BaBiCuSe3 (space group P21/m) / r2SCAN+rVV10 / absolute value of the nuclear quadrupole coupling constant of bismuth: 116 MHz / maximum bismuth nuclear quadrupole resonance (NQR) frequency: 19.3 MHz / zz component of the Cu electric-field-gradient tensor in its principal axis system: 1.74 ×10²¹ V/m² / Cu-site field-gradient asymmetry parameter: 0.10 / absolute value of the nuclear quadrupole coupling constant of copper: 9.27 MHz / maximum copper nuclear quadrupole resonance (NQR) frequency: 4.64 MHz
YBS3O12 (space group C2/c) / r²SCAN / b-axis electron effective mass: 8.1 mₑ / effective electron mass at 2° to the ab-plane normal: 8.8 mₑ / electron effective mass at 2° from the a axis: 16 mₑ
VMnRh₄Ga₂ (space group P4/mmm) / r²SCAN / zz component of the V electric-field-gradient tensor in its principal axis system: -5.52 ×10²¹ V/m² / V-site field-gradient asymmetry parameter: 0.00 / absolute value of the nuclear quadrupole coupling constant of vanadium: 6.94 MHz / maximum vanadium nuclear quadrupole resonance (NQR) frequency: 1.49 MHz / zz component of the Mn electric-field-gradient tensor in its principal axis system: -0.11 ×10²¹ V/m² / Mn-site field-gradient asymmetry parameter: 0.00
Y₅AuGa₂ (space group I4/mcm) / r²SCAN / Y 4d projected DOS at the Fermi level (states/eV per Y atom): 0.81 / Au 5d projected DOS at the Fermi level (states/eV per Au atom): 0.045 / Ga 4s projected DOS at the Fermi level (states/eV per Ga atom): 0.014 / Ga 4p projected DOS at the Fermi level (states/eV per Ga atom): 0.19